DFT results

Mg14Ag13 in Pm-3m
functional: DFT-r2SCAN
bulk modulus: 69 GPa

Cu3Au-type Zr3In
functional: DFT-r2SCAN
bulk modulus: 100 GPa

zirconium monogermanide (ZrGe) in Cmcm
functional: DFT-r2SCAN
bulk modulus: 131 GPa

LiAg7Cr8Hf8S32 in Fmm2
functional: DFT-r2SCAN
bulk modulus: 79 GPa

TiCoPt2 in P4/mmm
functional: DFT-r2SCAN
bulk modulus: 228 GPa

TaBe3 in R-3m
functional: DFT (LDA)
bulk modulus: 179 GPa

RhH in Fm-3m, no spin
functional: DFT-r2SCAN
bulk modulus: 250 GPa

Bi4GeSe4 in P-3m1
functional: r2SCAN+rVV10
bulk modulus: 38 GPa